Simulation summary

LAK on r²SCAN geometries predicts that an O atom (bonded to 1 In and 2 Ga; 3.98 Å from the defect) at an O vacancy holding one H (charge +1; as H on metal; the missing O was bonded to 1 In, 1 Ga and 1 Zn; nearest metals Ga at 1.9 Å, In at 2.1 Å, Zn at 2.2 Å, Ga at 3.5 Å and Zn at 3.6 Å) in amorphous In-Ga-Zn oxide (In:Ga:Zn = 1:4:1) (remark: such values missed their lab check; a learned potential made the glass) has a ¹⁷O QCC (C_Q) of 4.12 MHz.
rev-vdW-DF2 predicts that the reaction (CH3)2NNH2* → CH3N(CH2)NH2* + H* on Ru(0001) precovered with 1.3 PhEt per nm² (1.59 nm² cell, PhEt: ethylbenzene) (remark: this method missed its lab check on clean surfaces' barriers; any barrier to entering the layer is left out) has an energy of the activated complex relative to the reactant in the gas phase of -0.70 eV.